Computed values

Q: What does rev-vdW-DF2 give for CH₂C/β-Mo₂N(001) (mixed Mo/N termination)?
A: The net Bader charge of the adsorbate is -1.06 e, the change in work function due to adsorption of one adsorbate per 1.08 nm² is 0.03 eV and the highest harmonic vibrational frequency of the adsorbate is 3009 1/cm.

Task: estimate the r²SCAN+rVV10 result for the band of the Si-Si stretch of SiH3 bonded to Si (mixed with the motion of the slab's own bonds; one mode per cell) at the reacting site after the step Si2H6(g) → SiH3* + SiH3* (at neighbouring atoms of two dimers in one row (bare Si and bare Ge)) on H/Si(001)-(2×1) (fully covered apart from the reacting sites) (2.4 nm² cell) (remark: the product may have lower forms; less sure, as it couples to atoms that were held).
Answer: harmonic normal-mode frequency 463 1/cm and harmonic band position after H → D exchange 453 1/cm

Q: What does r²SCAN+rVV10 give for scandium-doped wurtzite AlN (41.7% of cation sites) ((0001) film at +1% biaxial strain, one quasi-random Al28Sc20N48 cell, uniform polarization reversal through the layered hexagonal structure) (remark: not checked against measurements)?
A: The energy barrier to polarisation reversal, ΔE_b is 113.5 meV per formula unit and the total energy change on polarization reversal with the dopant configuration frozen is -2.4 meV per formula unit.

Q: What does DFT (r2SCAN) give for an In atom (bonded to 5 O and 1 H; to 6 O without the defect; 1.92 Å from the defect) at an O vacancy holding two H (charge 0; as two H on metals; the missing O was bonded to 2 In and 1 Zn; nearest metals In at 2.0 Å, Zn at 2.1 Å, In at 2.1 Å, Zn at 3.6 Å and Zn at 3.6 Å) in a-InGaZnO₄ at a low density of 5.53 g/cm³ (remark: not checked against measurements; a learned potential made the glass; with the core hole its sign may differ)?
A: The initial-state In 1s core-level binding energy shift relative to the In average in the defect-free film is 0.47 eV and the initial-state In 1s core-level binding energy shift relative to the same atom in the defect-free structure is 0.67 eV.

Task: estimate the r²SCAN on HSE06 geometries result for C on Al's site next to interstitial H in alpha-Al2O3 [R-3c] (charge -1, spin 1/2, about C1 symmetry, nucleus: O with 3 Al at 1.75 to 1.83 Å, 2.31 Å from the atom with the most spin) (remark: this charge is never the stable one; in a test radical the isotropic part was over 25% off the all-electron value).
Answer: isotropic hyperfine interaction with the oxygen-17 nucleus -44.2 MHz and axial component of the ¹⁷O hyperfine tensor, (A∥ − A_iso)/2 -11.0 MHz

Q: What does DFT (r2SCAN) give for an O atom (bonded to 3 In and 1 Zn; 3.67 Å from the defect) at an O vacancy (charge +2; the missing O was bonded to 4 In and 1 Zn; nearest metals Zn at 2.2 Å, In at 2.5 Å, In at 2.6 Å, In at 2.7 Å and In at 2.8 Å) in a-InZnO (In:Zn = 5:1) (remark: such values missed their lab check; a learned potential made the glass)?
A: The C_Q(¹⁷O) is -3.04 MHz and the electric field gradient asymmetry parameter is 0.60.

Q: What does detailed balance with unit sticking on RPBE//rev-vdW-DF2 give for C₂H₂ adsorbed on the Co/Si-terminated CoSi(100) surface (remark: the same calculation in rev-vdW-DF2 missed its lab check on binding energies)?
A: The lg(k_des/s⁻¹) at T = 200 °C is 3.7, the lg(k_des/s⁻¹) at T = 300 °C is 6.0 and the lg(k_des/s⁻¹) at T = 400 °C is 7.7.

Q: What does r²SCAN+rVV10 give for an N atom (in C9H24N3Zr; bonded to 2 C and Zr; N-C 1.44 to 1.45 Å, N-Zr 2.04 Å) of reacted Zr(NEtMe)4 (split into C9H24N3Zr (on O and Si) and C3H8N (on Si)) on surface of dried amorphous SiO₂, with exposed Si atoms under strain and 1.4 free OH per square nanometre (coverage 0.69 per nm²) (remark: one small patch, and a learned potential made the glass; the surface is metastable, as it has a lower form; other products may be lower)?
A: The height h above the top non-H atom of the adsorbate-free slab is 2.5 Å.

Q: What does RPBE//rev-vdW-DF2 give for the reaction Ru(acac)2(CO)2* → Ru(CH3C(O)CHC(CH2)O)(acac)(CO)2* + H* on Ru(0001) precovered with 7.5 H per nm² (1.59 nm² cell, acac: acetylacetonate) (remark: any barrier to entering the layer is left out)?
A: The transition-state energy referenced to the vapor-phase reactant is 1.04 eV.

Task: estimate the r²SCAN+rVV10 on rescaled rev-vdW-DF2 geometries result for H outdiffusion at Mo(321) (stepped surface) (the most weakly bound atom of an adsorbed layer of 10.8 H atoms/nm² (6 per cell), with the others left on the surface, from its most stable site up to 2.15 Å deep to that on the surface) (remark: not checked against measurements; a lower route may have been missed).
Answer: overall classical barrier height (ZPE excluded) 0.26 eV

Task: estimate the DFT (PBEsol) result for polar orthorhombic (Pca21) ZrO₂ with Ti on 6.25% of the cation sites ((111) film at +1% biaxial strain, one quasi-random Zr30Ti2O64 cell, lowest unconstrained path found for polarization reversal in 32 formula units) (remark: not checked against measurements).
Answer: energy barrier to polarisation reversal, ΔE_b 25.8 meV per formula unit

Q: What does scalar-relativistic ωB97M-V give for an isolated pair of neutral Mn and Fe atoms (lowest electronic state found, spin-unrestricted) (remark: unlike r2SCAN's)?
A: The N↑ − N↓ at 1.2 Å separation is 1, the N↑ − N↓ at 1.3 Å separation is 1 and the N↑ − N↓ at 1.4 Å separation is 1.